First-principles data

Calculations on tetrakis(dimethylamido)hafnium adsorbed on a full inhibitor layer of octylphosphonic acid (bound by OctPO3H2 + OH* → PC8H18O3* + H2O; 4.1 per nm²) on a-SiO2 slab with 4.1 surface OH per nm² (1.45 nm² cell) with transition-state theory on ωB97M-V//r²SCAN+rVV10 (remark: not checked against measurements; one patch of a glass that a learned potential made; the slab has a lower form; with estimated vibrations) yield an Arrhenius parameter Ea of molecular desorption at 250 °C of 0.84 eV, a log10 k_des (k_des in s⁻¹) for desorption of the intact molecule at 150 °C of 9.0, a log10 k_des (k_des in s⁻¹) for desorption of the intact molecule at 250 °C of 11.0 and a log10 k_des (k_des in s⁻¹) for desorption of the intact molecule at 350 °C of 12.3.

With transition-state theory on rev-vdW-DF2//r²SCAN+rVV10, we obtain for tris(cyclopentadienyl)lanthanum adsorbed on a full inhibitor layer of butanethiol (bound by BuSH → C4H9S* + ½ H2; 5.6 per nm²) on clean (100)-oriented TiN surface (1.78 nm² cell) (remark: not checked against measurements; the reference layer relaxed to a lower form; with estimated vibrations) an Arrhenius parameter Ea of molecular desorption at 250 °C of 0.51 eV, a log10 k_des (k_des in s⁻¹) for desorption of the intact molecule at 150 °C of 11.5 and a log10 k_des (k_des in s⁻¹) for desorption of the intact molecule at 250 °C of 12.7.

With transition-state theory on rev-vdW-DF2//r²SCAN+rVV10, we obtain for diethylzinc adsorbed on a full inhibitor layer of (dimethylamino)trimethylsilane (bound by SiMe3(NMe2) + H* → SiC3H9* + C2H7N; 2.5 per nm²), less one molecule per cell, on a-HfO2 slab with 6.7 surface OH per nm² (1.19 nm² cell) (remark: not checked against measurements; one patch of a glass that a learned potential made; with estimated vibrations) an Arrhenius parameter Ea of molecular desorption at 250 °C of 0.72 eV, a log10 k_des (k_des in s⁻¹) for desorption of the intact molecule at 150 °C of 9.4, a log10 k_des (k_des in s⁻¹) for desorption of the intact molecule at 250 °C of 11.1 and a log10 k_des (k_des in s⁻¹) for desorption of the intact molecule at 350 °C of 12.2.

Calculations on Mo(CO)6 adsorbed on W(110)-(2×1)-O (0.5 ML, threefold hollow sites) (1.13 nm² cell) with transition-state theory on r²SCAN+rVV10 (remark: not checked against measurements; a bond of the adsorbed molecule is much longer than in the gas) yield an Arrhenius parameter Ea of molecular desorption at 250 °C of 1.06 eV, a log10 of the pre-exponential for desorption of the adsorbed molecule without reaction, in s⁻¹, at 250 °C of 18.9, a log10 k_des (k_des in s⁻¹) for desorption of the intact molecule at 150 °C of 6.2, a log10 k_des (k_des in s⁻¹) for desorption of the intact molecule at 250 °C of 8.7, a log10 k_des (k_des in s⁻¹) for desorption of the intact molecule at 350 °C of 10.3 and a log10 k_des (k_des in s⁻¹) for desorption of the intact molecule at 450 °C of 11.4.